Computed values

crystal	case	method	electronic DOS in a window of about ±0.2 eV centered on the Fermi energy [states/eV per atom]
MoZrSe2Te2	2D form, at the lattice parameters of ZrVSe2Te2	DFT (PBEsol)	0.660
ReMoS4	2D form	DFT (PBEsol)	0.548